Formula & Space group & Theory & Maximum site-projected spin moment [μ_B] \\
\hline
CdMnSe2 & Pm & PBE0 & 4.481 \\